Computed values

- (101)-oriented alpha-cristobalite SiO$_{2}$ with 4.9 Q3 Si-OH surface sites per nm², band of the Si-O stretch of OH bonded to Si (mixed with the bend of OH bonded to Si; motion of the slab's own bonds; the higher in wavenumber of 2 such; one mode per cell) at the reacting site before the step O-HfCl2(OH)* + H2O → O-HfCl(OH)2* + HCl (earlier: HfCl4 binds at O-H and loses Cl as HCl, then H2O replaces the grafted group's Cl with OH, releasing HCl), 1.6 nm² cell: DFT-PBEsol d$_{avg}$ of the bonds involved in the stretching mode 1.620 Å